crystal  symmetry  method  DOS at E_F with SOC [per eV per atom]
Nb2IrAu  P4/mmm  r²SCAN  0.65